Computed values

DFT-r2SCAN predicts that Sc2MgSn2 in #127 has a mean Bader charge on scandium atoms of 1.41 e, a mean Bader charge on magnesium atoms of 1.28 e and a mean Bader charge on tin atoms of -2.06 e. DFT-r2SCAN predicts that Ti3ReRh2 in #123 has a mean Bader charge on titanium atoms of 1.44 e, a mean Bader charge on rhenium atoms of -1.51 e and a mean Bader charge on rhodium atoms of -1.40 e. DFT-r2SCAN predicts that Ba4RhSb in #15 has a mean Bader charge on barium atoms of 0.93 e, a mean Bader charge on rhodium atoms of -1.79 e and a mean Bader charge on antimony atoms of -1.94 e. DFT-r2SCAN predicts that LaAgPF in #129 has a mean Bader charge on lanthanum atoms of 1.95 e, a mean Bader charge on silver atoms of 0.07 e, a mean Bader charge on phosphorus atoms of -1.18 e and a mean Bader charge on fluorine atoms of -0.84 e. DFT-r2SCAN predicts that Y2FePt4Si3 in #115 has a mean Bader charge on yttrium atoms of 1.83 e, a mean Bader charge on iron atoms of 0.58 e, a mean Bader charge on platinum atoms of -1.72 e and a mean Bader charge on silicon atoms of 0.88 e. r2SCAN+U predicts that CuCd2F6 in #136 has a mean Bader charge on copper atoms of 1.48 e, a mean Bader charge on cadmium atoms of 1.52 e and a mean Bader charge on fluorine atoms of -0.75 e. DFT-r2SCAN gives Cs2RbPaO4 in #10 a mean Bader charge on cesium atoms of 0.81 e, a mean Bader charge on rubidium atoms of 0.82 e, a mean Bader charge on protactinium atoms of 2.84 e and a mean Bader charge on oxygen atoms of -1.32 e. DFT-r2SCAN predicts that Pt2FeGe in #69 has a mean Bader charge on platinum atoms of -0.61 e, a mean Bader charge on iron atoms of 0.69 e and a mean Bader charge on germanium atoms of 0.53 e. DFT-r2SCAN predicts that Pr2SiO4Te in Pbcm has a mean Bader charge on praseodymium atoms of 2.15 e, a mean Bader charge on silicon atoms of 3.29 e, a mean Bader charge on oxygen atoms of -1.60 e and a mean Bader charge on tellurium atoms of -1.18 e. DFT-r2SCAN predicts that Rb2K2Au2O in Immm has a mean Bader charge on rubidium atoms of 0.77 e, a mean Bader charge on potassium atoms of 0.79 e, a mean Bader charge on gold atoms of -0.82 e and a mean Bader charge on oxygen atoms of -1.46 e. DFT-r2SCAN gives Ag3Sc3HfS8 in #12 a mean Bader charge on silver atoms of 0.52 e, a mean Bader charge on scandium atoms of 1.88 e, a mean Bader charge on hafnium atoms of 2.28 e and a mean Bader charge on sulfur atoms of -1.18 e. DFT-r2SCAN gives La3NiAg in #12 a mean Bader charge on lanthanum atoms of 0.92 e, a mean Bader charge on nickel atoms of -1.40 e and a mean Bader charge on silver atoms of -1.36 e. DFT-r2SCAN predicts that Y3Mg3RhGa2 in #189 has a mean Bader charge on yttrium atoms of 1.53 e, a mean Bader charge on magnesium atoms of 1.38 e, a mean Bader charge on rhodium atoms of -3.61 e and a mean Bader charge on gallium atoms of -2.56 e. DFT-r2SCAN gives Sr2IrPt3Ge4 in #115 a mean Bader charge on strontium atoms of 1.42 e, a mean Bader charge on iridium atoms of -0.76 e, a mean Bader charge on platinum atoms of -1.11 e and a mean Bader charge on germanium atoms of 0.31 e. DFT-r2SCAN gives Ag2ZnSiS4 in Pc a mean Bader charge on silver atoms of 0.45 e, a mean Bader charge on zinc atoms of 0.99 e, a mean Bader charge on silicon atoms of 2.68 e and a mean Bader charge on sulfur atoms of -1.14 e. DFT-r2SCAN predicts that La2PdGe2 in #12 has a mean Bader charge on lanthanum atoms of 1.50 e, a mean Bader charge on palladium atoms of -0.94 e and a mean Bader charge on germanium atoms of -1.03 e. DFT-r2SCAN gives Pt2Te in #12 a mean Bader charge on platinum atoms of -0.27 e and a mean Bader charge on tellurium atoms of 0.55 e. r2SCAN+U gives NiSb2O6 in #150 a mean Bader charge on nickel atoms of 1.37 e, a mean Bader charge on antimony atoms of 3.11 e and a mean Bader charge on oxygen atoms of -1.27 e. r2SCAN+rVV10 gives Ba2Sr3As4 in #14 a mean Bader charge on barium atoms of 1.26 e, a mean Bader charge on strontium atoms of 1.38 e and a mean Bader charge on arsenic atoms of -1.66 e. r2SCAN+U predicts that CuPd3F9 in #9 has a mean Bader charge on copper atoms of 1.43 e, a mean Bader charge on palladium atoms of 1.35 e and a mean Bader charge on fluorine atoms of -0.61 e. r2SCAN+rVV10 gives C14H14Br4Hg2S2 in #15 a mean Bader charge on mercury atoms of 0.69 e, a mean Bader charge on carbon atoms of -0.06 e, a mean Bader charge on hydrogen atoms of 0.07 e, a mean Bader charge on sulfur atoms of 0.04 e and a mean Bader charge on bromine atoms of -0.41 e. DFT-r2SCAN predicts that RbCuSb2Se4·H2O in #62 has a mean Bader charge on rubidium atoms of 0.84 e, a mean Bader charge on copper atoms of 0.40 e, a mean Bader charge on antimony atoms of 1.00 e, a mean Bader charge on oxygen atoms of -1.22 e, a mean Bader charge on hydrogen atoms of 0.57 e and a mean Bader charge on selenium atoms of -0.79 e. DFT-r2SCAN gives Sr3Ca2Mg4 in #164 a mean Bader charge on strontium atoms of 1.06 e, a mean Bader charge on calcium atoms of 1.13 e and a mean Bader charge on magnesium atoms of -1.36 e. r2SCAN+rVV10 predicts that Rb6OI2Cl2 in #12 has a mean Bader charge on rubidium atoms of 0.81 e, a mean Bader charge on oxygen atoms of -1.51 e, a mean Bader charge on iodine atoms of -0.82 e and a mean Bader charge on chlorine atoms of -0.86 e.